Calculated properties

crystal; symmetry; theory; result
Sr2AlRhO6; Fm-3m; DFT-r2SCAN; highest spin moment in any atom-centred sphere 0.74 μ_B
CsCoInF6; Imma; r2SCAN+U; "highest spin moment in any atom-centred sphere 2.62 μ_B; average spin splitting in the highest 1 eV of occupied states 0.003 eV; average spin splitting within 1 eV above the conduction band minimum 0.019 eV; energy of the lowest competing magnetic order relative to the lowest altermagnetic order 0.2 meV per magnetic atom"
ZnMnRuO6; P42nm; r2SCAN+U; "highest spin moment in any atom-centred sphere 2.57 μ_B; energy of the lowest competing magnetic order relative to the lowest altermagnetic order -19 meV per magnetic atom"
CmPSe4; P-1; r2SCAN+rVV10; highest spin moment in any atom-centred sphere 6.76 μ_B